First-principles data

When Bi substituting for Pd in L12 PdCu3 [Pm-3m] (1 in 8) is calculated with r2SCAN+SOC, the near-Fermi-level density of states (DOS, window half-width ≈ 0.4 eV) is 0.289 states/eV per atom.

When V9MoW [Cm] is calculated with r2SCAN, the near-Fermi-level density of states (DOS, window half-width ≈ 0.4 eV) is 1.322 states/eV per atom and the ΔH_mix relative to V9Mo2 (C2/m) and V9W2 (C2/m) is 0.698 meV atom⁻¹.

When Al substituting for Ge in IrNiGe2Si2 [R-3m] (1 in 8) is calculated with BLYP, the near-Fermi-level density of states (DOS, window half-width ≈ 0.4 eV) is 0.309 states/eV per atom.

When a ruthenium substitutional on iridium (Ru_Ir) in D019 Ir3W (1/18 substitution) is calculated with LDA, the near-Fermi-level density of states (DOS, window half-width ≈ 0.4 eV) is 0.534 states/eV per atom.